Computed values

| Formula | Symmetry | expt. | Functional | Result |
|---|---|---|---|---|
| rhombohedral Ba3TeO6 | R-3, rhombohedral | - | r²SCAN | electron density-of-states effective mass 0.63 mₑ; N_C (300 K) 1.3e+19 per cm³; gap to the next-higher conduction band 0.72 eV; effective mass (holes) 5.9 mₑ; density of states effective mass of holes 11 mₑ; valence band effective density of states N_v at 300 K 9.7e+20 per cm³ |
| CsF5 | P63/mmc | - | r²SCAN | electron density-of-states effective mass 14 mₑ; N_C (300 K) 1.3e+21 per cm³; gap to the next-higher conduction band 0.33 eV; effective mass (holes) 9.3 mₑ; density of states effective mass of holes 17 mₑ; valence band effective density of states N_v at 300 K 1.8e+21 per cm³ |
| SnS | I4/m | SnS (orthorhombic, Pnma): hole mass = 0.95 m_e (density-of-states) | r2SCAN+rVV10 | electron density-of-states effective mass 2.3 mₑ; N_C (300 K) 8.9e+19 per cm³; gap to the next-higher conduction band 0.59 eV; effective mass (holes) 0.45 mₑ; density of states effective mass of holes 1.0 mₑ; valence band effective density of states N_v at 300 K 2.5e+19 per cm³ |
| CsTmZnTe3 | Cmcm | - | r2SCAN+rVV10 | electron density-of-states effective mass 1.2 mₑ; N_C (300 K) 3.3e+19 per cm³; gap to the next-higher conduction band 0.29 eV; effective mass (holes) 0.44 mₑ; density of states effective mass of holes 0.73 mₑ; valence band effective density of states N_v at 300 K 1.6e+19 per cm³ |
| rhombohedral AgIn(SO4)2 | R-3, rhombohedral | - | r²SCAN | electron density-of-states effective mass 0.49 mₑ; N_C (300 K) 8.6e+18 per cm³; gap to the next-higher conduction band 2.30 eV; effective mass (holes) 8.3 mₑ; density of states effective mass of holes 23 mₑ; valence band effective density of states N_v at 300 K 2.8e+21 per cm³ |
| monoclinic K2Zn2Te2S | C2/m, monoclinic | - | r2SCAN+rVV10 | electron density-of-states effective mass 0.72 mₑ; N_C (300 K) 1.5e+19 per cm³; gap to the next-higher conduction band 1.28 eV; effective mass (holes) 0.65 mₑ; density of states effective mass of holes 1.8 mₑ; valence band effective density of states N_v at 300 K 6.2e+19 per cm³ |
| monoclinic C6H4Ag2N2O5 | P21/c, monoclinic | - | r2SCAN+rVV10 | electron density-of-states effective mass 15 mₑ; N_C (300 K) 1.5e+21 per cm³; gap to the next-higher conduction band 0.00 eV; effective mass (holes) 5.3 mₑ; density of states effective mass of holes 9.1 mₑ; valence band effective density of states N_v at 300 K 6.9e+20 per cm³ |
| rhombohedral Rb2NaAmI6 | R-3m, rhombohedral | - | r2SCAN+rVV10 | electron density-of-states effective mass 1.6 mₑ; N_C (300 K) 5.2e+19 per cm³; gap to the next-higher conduction band in the same spin channel 3.21 eV; energy of the opposite-spin conduction band minimum above the CBM 2.83 eV; effective mass (holes) 2.2 mₑ; density of states effective mass of holes 4.1 mₑ |
| trigonal Na2BaMn(PO4)2 | P-3m1, trigonal | - | r2SCAN+U | electron density-of-states effective mass 0.52 mₑ; N_C (300 K) 9.3e+18 per cm³; gap to the next-higher conduction band in the same spin channel 0.64 eV; effective mass (holes) 5.8 mₑ; density of states effective mass of holes 9.7 mₑ; valence band effective density of states N_v at 300 K 7.6e+20 per cm³ |
| orthorhombic BaSrZnS3 | Pnma, orthorhombic | - | r2SCAN+rVV10 | electron density-of-states effective mass 0.52 mₑ; N_C (300 K) 9.5e+18 per cm³; gap to the next-higher conduction band 0.08 eV; effective mass (holes) 1.5 mₑ; density of states effective mass of holes 2.1 mₑ; valence band effective density of states N_v at 300 K 7.9e+19 per cm³ |
| triclinic Ho2Zn(SO4)2(TeO3)2 | P-1, triclinic | - | r²SCAN | electron density-of-states effective mass 3.6 mₑ; N_C (300 K) 1.7e+20 per cm³; gap to the next-higher conduction band 0.31 eV; effective mass (holes) 5.1 mₑ; density of states effective mass of holes 7.1 mₑ; valence band effective density of states N_v at 300 K 4.7e+20 per cm³ |
| As2TeSe2 | C2/m | - | r2SCAN+rVV10 | electron density-of-states effective mass 0.57 mₑ; N_C (300 K) 1.1e+19 per cm³; gap to the next-higher conduction band 0.33 eV; effective mass (holes) 0.52 mₑ; density of states effective mass of holes 0.92 mₑ; valence band effective density of states N_v at 300 K 2.2e+19 per cm³ |
| triclinic MgCd2(PO4)2 | P-1, triclinic | - | r²SCAN | electron density-of-states effective mass 0.44 mₑ; N_C (300 K) 7.4e+18 per cm³; gap to the next-higher conduction band 2.46 eV; effective mass (holes) 4.9 mₑ; density of states effective mass of holes 10 mₑ; valence band effective density of states N_v at 300 K 8.3e+20 per cm³ |
| Ni2(OH)3Cl | R-3m | - | r2SCAN+U | electron density-of-states effective mass 6.7 mₑ; N_C (300 K) 4.4e+20 per cm³; gap to the next-higher conduction band in the same spin channel 0.00 eV; energy of the opposite-spin conduction band minimum above the CBM 0.72 eV; effective mass (holes) 2.9 mₑ; density of states effective mass of holes 1.7 mₑ |
| rhombohedral KBrF2 | R-3m, rhombohedral | - | r²SCAN | electron density-of-states effective mass 1.2 mₑ; N_C (300 K) 3.4e+19 per cm³; gap to the next-higher conduction band 3.10 eV; effective mass (holes) 4.4 mₑ; density of states effective mass of holes 6.7 mₑ; valence band effective density of states N_v at 300 K 4.3e+20 per cm³ |
| triclinic C9H14O4S | P-1, triclinic | - | r2SCAN+rVV10 | electron density-of-states effective mass 8.8 mₑ; N_C (300 K) 6.6e+20 per cm³; gap to the next-higher conduction band 0.02 eV; density of states effective mass of holes 20 mₑ; valence band effective density of states N_v at 300 K 2.2e+21 per cm³; energy offset between the first and second valence bands 0.11 eV |
| monoclinic Ba3Si4P6 | P21/m, monoclinic | - | r²SCAN | electron density-of-states effective mass 0.70 mₑ; N_C (300 K) 1.5e+19 per cm³; gap to the next-higher conduction band 0.39 eV; effective mass (holes) 0.58 mₑ; density of states effective mass of holes 0.54 mₑ; valence band effective density of states N_v at 300 K 1e+19 per cm³ |
| monoclinic Sr2PbF8 | Cm, monoclinic | - | r²SCAN | electron density-of-states effective mass 0.99 mₑ; N_C (300 K) 2.5e+19 per cm³; effective mass (holes) 15 mₑ; density of states effective mass of holes 22 mₑ; valence band effective density of states N_v at 300 K 2.6e+21 per cm³; energy offset between the first and second valence bands 0.00 eV |
| orthorhombic Gd2W2O9 | Pbcn, orthorhombic | - | r²SCAN | electron density-of-states effective mass 4.6 mₑ; N_C (300 K) 2.5e+20 per cm³; gap to the next-higher conduction band in the same spin channel 0.00 eV; effective mass (holes) 2.6 mₑ; density of states effective mass of holes 6.5 mₑ; valence band effective density of states N_v at 300 K 4.2e+20 per cm³ |
| SrZnAsBr | R-3m | - | r2SCAN+rVV10 | electron density-of-states effective mass 0.46 mₑ; N_C (300 K) 7.8e+18 per cm³; gap to the next-higher conduction band 1.01 eV; effective mass (holes) 0.81 mₑ; density of states effective mass of holes 2.1 mₑ; valence band effective density of states N_v at 300 K 7.4e+19 per cm³ |
| cubic ScCrF6 | Fm-3m, cubic | - | r2SCAN+U | electron density-of-states effective mass 3.3 mₑ; N_C (300 K) 1.5e+20 per cm³; gap to the next-higher conduction band in the same spin channel 0.04 eV; effective mass (holes) 6.5 mₑ; density of states effective mass of holes 8.0 mₑ; valence band effective density of states N_v at 300 K 5.7e+20 per cm³ |
| tetragonal HgCdGeSe4 | I-4, tetragonal | - | r2SCAN+rVV10 | electron density-of-states effective mass 0.12 mₑ; N_C (300 K) 1.1e+18 per cm³; gap to the next-higher conduction band 1.43 eV; effective mass (holes) 0.67 mₑ; density of states effective mass of holes 1.7 mₑ; valence band effective density of states N_v at 300 K 5.6e+19 per cm³ |
| orthorhombic UTa3O10 | Fddd, orthorhombic | - | r2SCAN+U | electron density-of-states effective mass 18 mₑ; N_C (300 K) 1.9e+21 per cm³; gap to the next-higher conduction band in the same spin channel 0.00 eV; energy of the opposite-spin conduction band minimum above the CBM 0.30 eV; density of states effective mass of holes 16 mₑ; valence band effective density of states N_v at 300 K 1.7e+21 per cm³ |
| 4H-CdBr2 | - | - | r2SCAN+rVV10 | electron density-of-states effective mass 0.29 mₑ; N_C (300 K) 3.8e+18 per cm³; gap to the next-higher conduction band 1.04 eV; effective mass (holes) 2.9 mₑ; density of states effective mass of holes 11 mₑ; valence band effective density of states N_v at 300 K 9.3e+20 per cm³ |